Calculated properties

Task: estimate the r2SCAN+rVV10 result for rutile-phase TiO2 containing 1 Al in place of Ti and 1 F in place of O per 8 formula units (lowest arrangement found, (110) film at -2% biaxial strain, space group Cm) (remark: not checked against measurements).
Answer: mean Al–X distance (X = bonded atom) 1.878 angstrom, minimum first-shell bond length R_min of Al 1.867 angstrom, effective co-ordination number of aluminum 6, maximum Al displacement from the ideal position 0.01 angstrom, mean Ti–X distance (X = bonded atom) 1.915 angstrom and minimum first-shell bond length R_min of Ti 1.790 angstrom

Q: What does PBEsol ΔSCF on r2SCAN geometries give for Sn on Ga's site next to a vacancy of Ga in zinc-blende GaAs in F-43m (charge -2, atom: As with 2 Ga at 2.45 Å and 1 Sn at 2.59 Å, 2.1 Å from the defect) (remark: such values missed their lab check; one k-point can split like atoms by about 0.3 eV)?
A: The ΔEB(As 3d) relative to the perfect crystal is -0.65 eV.

Q: What does r2SCAN+rVV10 give for a top Al atom (originally bonded to 2 O and 2 F) carrying 1 C2H5 (the surface has 1 F fewer) on non-crystalline Al2O3 with 7.2 F atoms per square nanometre (1.11 nm² cell) (remark: one patch of a glass that a learned potential made; the surface is metastable, as it has a lower form)?
A: The Bader charge of the Al atom is 2.51 e, the combined Bader charge of the ligands is -0.73 e, the displacement of the Al atom toward the vacuum is 0.05 angstrom, the smallest bond length linking the aluminum atom to the surface is 1.79 angstrom and the remaining surface coordination of the Al atom, ligands excluded is 3.

Task: estimate the HSE06-D3(BJ)//r2SCAN+rVV10 result for the reaction Ga(CH3)3(g) → Ga(CH3)2* + CH3* (dissociative adsorption; Ga(CH3)2 goes to the As atom and CH3 to the In atom) at two bonded surface atoms (bare In and bare As) on clean InAs(110) surface (1.57 nm² cell) (remark: not checked against measurements).
Answer: energy of adsorption before reaction, with negative values for bound states -1.19 eV and energy of the product relative to the separated reactants -1.36 eV

Q: What does r2SCAN+rVV10 give for the reaction C4H4N* + H2O → pyrrole + OH* at a full inhibitor layer of pyrrole (bound by pyrrole + OH* → C4H4N* + H2O; 3.3 per nm²) on a-HfO2 slab with 6.7 surface OH per nm² (1.19 nm² cell) (remark: this method missed its lab check on layers' densities and losses; a higher saddle may lie on the way; one patch of a glass that a learned potential made)?
A: The Ea from the adsorbed state is 0.72 eV and the transition-state energy relative to the separated reactants is -0.39 eV.

Q: What does r2SCAN give for diffusion of interstitial helium in bixbyite In2O3 (path: the lowest for long-range travel, charge 0) (remark: not checked against measurements)?
A: The migration barrier is 0.96 eV, the pressure derivative of the migration barrier, dE_m/dP is 2.5 Å^3, the rate of change of the diffusion barrier with equibiaxial tensile strain in the (001) plane, lowest value over orientations is -40 meV/%, the highest slope of migration energy vs. tensile biaxial strain in the (001) plane among hop orientations is -12 meV/%, the minimum strain derivative of the migration barrier over orientations, uniaxial stress along [110] (tensile strain positive) is -36 meV/% and the max. dE_m/dε over orientations (uniaxial stress ∥ [110], tensile ε > 0) is 15 meV/%.

Task: estimate the r2SCAN+rVV10 result for F-adsorbed Mo(110) (θ = 10.7 F/nm², initially adsorbate-free surface) (0.84 nm² cell) (remark: from a provisional projection).
Answer: pre-modification mean ICOHP of the Mo-Mo back bonds that survive, at surface Mo that becomes bonded to 1 added F -2.27 eV and mean ICOHP per intact Mo–Mo back bond in the modified surface, surface Mo carrying 1 added F -2.26 eV

Task: estimate the one-shot HSE06 on r2SCAN+rVV10 orbitals and geometries result for a free-standing (100) film of 6 cation layers cut from polar orthorhombic (Pca21) ZrO2 (polar axis c, 1×2 cell, bare, doped with 1 Ti for Zr per 51 Å² cell, dopants in the second cation layer) (remark: not checked against measurements; the doped film is only metastable; the k-mesh can miss a band edge).
Answer: ionisation energy I for the face near the dopant sites 8.33 eV, far-side ionization potential (IP) 8.34 eV, χ (dopant-side surface) 3.21 eV, electron affinity of the far surface 3.23 eV and calculated band gap (counting any surface states) 5.12 eV

Task: estimate the rev-vdW-DF2//r2SCAN+rVV10 result for the etch step *AuCl + *Cl → AuCl2(g) (the Au is an adatom, and takes Cl from the terrace) on Au(111) with 3.4 Cl/nm² on the terrace (1.16 nm² cell) (remark: not checked against measurements; its electronic state is in doubt; the open-shell product is less sure).
Answer: ΔE_rxn (to separated products) 1.79 eV, desorption energy of the gaseous reaction product 2.39 eV and ΔE_des of the volatile product from its most stable adsorbed configuration located 2.47 eV

Q: What does PBEsol give for Ti-substituted HfO2 with the tetragonal P42/nmc structure and an Ti cation fraction of 12.5% (clamped to the polar phase's (001) plane at 0% biaxial strain, in its own lowest orientation, one quasi-random Hf28Ti4O64 cell) (remark: not checked against measurements; the tetragonal cell is distorted, and is tetragonal only on average)?
A: The shortest pseudocubic lattice parameter is 4.977 angstrom, the intermediate edge length of the pseudocubic cell is 5.056 angstrom and the long-axis lattice parameter of the pseudocubic cell is 5.208 angstrom.

Task: estimate the r2SCAN result for diffusion of interstitial iron in 4H-SiC (path: the lowest for long-range travel within one plane, charge 0) (remark: a rival form or path lies close; not checked against measurements).
Answer: pressure derivative of the migration barrier, dE_m/dP 5.3 Å^3

Q: What does ωB97M-V/SMD//B3LYP-D4 with 12 explicit outer waters give for the aqueous equilibrium [AsO2(OH)2]⁻ + C3H4O4 ⇌ [As(C3H2O4)(OH)4]⁻ (ligand, in any protonation state: malonate) (remark: not checked against measurements, and ωB97M-V/SMD's mean absolute error on binding constants is 1.8 log units)?
A: The decadic logarithm of Keq at 25 °C is -5.4 and the standard free energy of reaction (ΔG°_r, 25 °C) is 31.0 kJ/mol.

Task: estimate the LC-ωPBE-D3(BJ)/SMD//B3LYP-D4 result for the aqueous cleavage of the Si-H bond of SiH(SiH3)2-H (a cluster model of silicon) by HF2⁻ (no further explicit waters, etchant at 1 mol/L, associative path) (remark: this method missed its lab check; the change with temperature is unreliable; with so few waters the separated reactants lie too high, so the etchant seems too reactive).
Answer: log10 of the per-bond transition state theory rate in s⁻¹ at 80 °C in 1 M etchant -1.5

Q: What does r2SCAN+rVV10 give for the 8-formula-unit anatase TiO2 cell containing 2 Bi_Ti and 1 oxygen vacancy (V_O) (lowest arrangement found, stress-free) (remark: this method missed its lab check; the anatase cell is probably only metastable; these methods wrongly put other TiO2 phases below rutile)?
A: The energy relative to rutile is -90.7 meV per formula unit.

Q: What does r2SCAN ΔSCF give for an O atom (neighbours In at 2.06 Å (which has 4 O), In at 2.09 Å (5 O), In at 2.25 Å (6 O), In at 2.54 Å (7 O); 2.5 Å from the defect) at an O vacancy holding one H (charge +1; as H on metal; the missing O was bonded to 3 In; nearest metals In at 2.1 Å, In at 2.1 Å, In at 2.6 Å, In at 3.3 Å and Zn at 3.5 Å) in amorphous In-Ga-Zn oxide (In:Ga:Zn = 2:1:2) (remark: not checked against measurements; a learned potential made the glass; without the cell's charged background, about 0.2 eV higher per unit of positive charge)?
A: The ΔEB(O 1s) with respect to the pristine-film O average is 0.39 eV.

Q: What does HSE06 give for oxygen interstitial (O_i) in low-density amorphous InGaZnO4, density 5.24 g/cc (Fermi level at the conduction band minimum, against ½O2) (remark: a learned potential made the glass; not checked against measurements, and a related check on crystals missed)?
A: The formation energy standard deviation among defect sites, charge 0 is 0.19 eV and the formation energy standard deviation among defect sites, charge -2 is 0.43 eV.

Q: What does r2SCAN+rVV10//rev-vdW-DF2 give for the reaction TaCp(CO)4(g) + 5/3 [AlH(CH3)2]3(g) → Al3Ta(s) + 2 Al(CH3)3(g) + CpH(g) + 4 CO(g) + 4 CH4(g) (remark: this method missed its lab check, putting depositions too far uphill)?
A: The electronic energy change of the reaction, ΔE is 2.18 eV, the reaction free energy at 200 °C with each gas at 1 bar is -3.06 eV, the reaction free energy at 300 °C with each gas at 1 bar is -4.14 eV and the reaction free energy at 400 °C with each gas at 1 bar is -5.18 eV.

Task: estimate the LAK + Boltzmann transport with a constant mean free path result for orthorhombic YPdAl (r2SCAN structure, axes b < a < c) (remark: the same calculation in r2SCAN missed its lab check).
Answer: 1/(e·abs(mean RH)) at 295 K 3.65 ×10²² cm⁻³ and Hall mobility per nm of mean free path at 295 K 0.865 cm²/Vs

Task: estimate the scalar-relativistic ωB97M-V result for an isolated pair of neutral S and Fe atoms (lowest electronic state found, head-on collision, by centre-of-mass energy) (remark: not checked against measurements).
Answer: closest-approach distance at 1000 eV 0.4678 angstrom and closest-approach distance at 3000 eV 0.3117 angstrom

Q: What does r2SCAN give for H_i in a-In-Ga-Zn-O (In:Ga:Zn = 5:1:6) (162-atom sample no. 3) (remark: a learned potential made the glass; not checked against measurements)?
A: The average site energy over all O sites, referenced to the lowest-energy configuration found, q = +1 is 0.93 eV and the standard deviation of the energy distribution over all O sites, +1 charge state is 0.40 eV.

Task: estimate the scalar-relativistic LDA result for an isolated pair of neutral Mg and Se atoms (lowest electronic state found, relative to the separate atoms) (remark: not checked against measurements).
Answer: interatomic potential energy U(r) at r = 0.2 Å 7804.0 eV, interatomic potential energy U(r) at r = 0.25 Å 4902.9 eV, interatomic potential energy U(r) at r = 0.3 Å 3207.5 eV, interatomic potential energy U(r) at r = 0.35 Å 2172.2 eV, interatomic potential energy U(r) at r = 0.4 Å 1522.6 eV and interatomic potential energy U(r) at r = 0.45 Å 1104.0 eV

Q: What does RPBE//rev-vdW-DF2 give for C2H5 on the Si-terminated C49-TiSi2(021) surface (a < c < b) (remark: the same calculation in rev-vdW-DF2 missed its lab check)?
A: The formation energy referenced to gas-phase CH4 and H2 is 1.13 eV.

Q: What does rev-vdW-DF2 give for the reaction cyclo[CH2CH2CH2CH2CHCH]* → cyclo[CH2CH2CH2CHCHCH]* + H* on Si-terminated TiSi(210) (axes b < c < a)?
A: The C-H bond length in the transition state (breaking bond) is 1.55 angstrom, the TS imaginary mode frequency with a frozen slab (absolute value) is 866 cm⁻¹, the transition-state net Bader charge of the adsorbate is -0.82 e and the zero-point energy contribution to the forward activation barrier is -0.17 eV.

Task: estimate the r2SCAN result for the Shockley partial with its Burgers vector at 30° to the dislocation line in ZnSe in F-43m (Burgers vector 1/6⟨112⟩, line along ⟨110⟩, glide plane (111), lowest core structure found, dipole array with cores 19 Å apart) (remark: not checked against measurements).
Answer: shortest Zn-Se bond length at the Zn core 2.36 angstrom and longest Zn–Se bond length in the Zn dislocation core 2.52 angstrom